Calculated properties

formula  case  theory  remark  ΔE_bulk of the parent phase relative to the m-phase (P21/c) [meV per cation]
free-standing (001) slab of polar orthorhombic (Pca21) HfO₂ with 6 cation layers  polar axis along c, uptake of 2 HF per face per 26 Å² cell, face polarity as cut  LDA on r²SCAN+rVV10 geometries  not checked against measurements  48.6
a free-standing (011) film of 4 cation layers cut from polar orthorhombic (Pca21) ZrO2  polar axis c, 1×2 cell, with 1 × (O²⁻ added on the positive face and O²⁻ taken off on the negative face) per 76 Å² cell, faces named by its polarization as cut  r²SCAN on r²SCAN+rVV10 geometries  not checked against measurements  50.0
freestanding (112)-oriented tetragonal Hf₀.₅Zr₀.₅O₂ (P42/nmc) thin film with a thickness of 8 cation layers  indexed on a 3.6 × 3.6 × 5.2 Å cell, Hf and Zr in alternate planes, in-plane lattice relaxed, with areas as cut, bare  LDA on r²SCAN+rVV10 geometries  not checked against measurements  84.7